Simulation summary

| crystal | symmetry | method | result |
|---|---|---|---|
| AgGaMgSc | F-43m, #216 | r2SCAN | ε″ (interband, 0.5 eV) 15; ε″ (interband, 0.75 eV) 17; ε″ (interband, 1 eV) 33; ε″ (interband, 1.25 eV) 34; ε″ (interband, 1.5 eV) 20; ε″ (interband, 2 eV) 13 |
| Sc6SnP2S3 | C2/m | r2SCAN | ε″ (interband, 3 eV) 8.0; ε″ (interband, 5 eV) 7.3 |
| AlCu4GaTi2 | P4/mmm, #123 | r2SCAN | ε″ (interband, 3 eV) 10; ε″ (interband, 5 eV) 13 |
| CrTa2W | Fm-3m, #225 | r2SCAN | ε″ (interband, 0.5 eV) 37; ε″ (interband, 0.75 eV) 42; ε″ (interband, 1 eV) 41; ε″ (interband, 1.25 eV) 27; ε″ (interband, 1.5 eV) 22; ε″ (interband, 2 eV) 21 |
| BaCa5Zn6 | Cmmm, #65 | r2SCAN | ε″ (interband, 3 eV) 5.1; ε″ (interband, 5 eV) 3.3 |
| Mg3Zn11 | Immm, #71 | r2SCAN | ε″ (interband, 3 eV) 9.8; ε″ (interband, 5 eV) 1.8 |
| Pd7AgTe2 | I4/mmm | r2SCAN | ε″ (interband, 3 eV) 9.9; ε″ (interband, 5 eV) 4.2 |
| MgPd6Ag5 | Cmmm | r2SCAN | ε″ (interband, 0.5 eV) 17; ε″ (interband, 0.75 eV) 8.3; ε″ (interband, 1 eV) 14; ε″ (interband, 1.25 eV) 15; ε″ (interband, 1.5 eV) 15; ε″ (interband, 2 eV) 15 |
| Al5Pd2Y | Immm, #71 | r2SCAN | ε″ (interband, 3 eV) 14; ε″ (interband, 5 eV) 6.4 |
| CuHf2Ir | Fm-3m, #225 | r2SCAN | ε″ (interband, 0.5 eV) 69; ε″ (interband, 0.75 eV) 43; ε″ (interband, 1 eV) 36; ε″ (interband, 1.25 eV) 22; ε″ (interband, 1.5 eV) 20; ε″ (interband, 2 eV) 12 |
| AgGa2La4 | R-3m, #166 | r2SCAN | ε″ (interband, 3 eV) 11; ε″ (interband, 5 eV) 6.4 |
| InMoNb14 | P4/mmm, #123 | r2SCAN | ε″ (interband, 0.5 eV) 114; ε″ (interband, 0.75 eV) 75; ε″ (interband, 1 eV) 58; ε″ (interband, 1.25 eV) 41; ε″ (interband, 1.5 eV) 35; ε″ (interband, 2 eV) 23 |